DFT results

When the reaction CH3* → CH2* + H* on Ru/Si-terminated CsCl-type RuSi(110) precovered with 8.2 CH3 per nm² (simulation cell of 0.97 nm² in the surface plane) is calculated with optB88-vdW//rev-vdW-DF2 (remark: not checked against measurements; the surface itself rearranges; the layer rearranges into a higher form than its reference, and a lower one may exist), the reaction energy with each species adsorbed separately is -0.06 eV.